Task: estimate the LDA result for the (11-20) surface of Au-Ag-In compound AuAg4In [P3m1, no. 156] (5.9 Å thick layer).
Answer: WF 4.57 eV

Task: estimate the HSE06 result for the (110) surface of Mg-Ni compound Mg5Ni [P4/mmm, no. 123] (6.6 Å thick layer).
Answer: WF 3.63 eV

Q: What does SevenNet-l3i5 (machine-learned potential) give for O(i)⁰ in Ba-Mg-Ag-In compound BaMg2AgIn [I4mm, no. 107] (45-site supercell, all Δμ = 0 relative to the elemental phases)?
A: The ΔE_f is -3.27 eV.

Q: What does GAM give for the (001) surface of RbTiSe2 [C2/c] (8.3 Å film)?
A: The valence band maximum below the vacuum level is 4.01 eV.